{"formula": "SrCrBi", "sg": "P4/nmm", "xc": "r²SCAN", "cell volume per atom [Å3/atom]": 29.4}
{"formula": "CeRu₅Al₄", "sg": "C2/m", "xc": "GGA-PBE", "cell volume per atom [Å3/atom]": 14.8}
{"formula": "Ca₂InF₇", "sg": "Aem2", "xc": "r²SCAN", "cell volume per atom [Å3/atom]": 12.3}
{"formula": "Rb₂AgCoCl₆", "sg": "P4/mmm", "xc": "r2SCAN+U+rVV10", "cell volume per atom [Å3/atom]": 24.7}